Simulation summary

r2SCAN+rVV10 gives monoclinic Rb3Y2ScTe6 (C2/m) an energy offset between the first and second valence bands of 0.00 eV.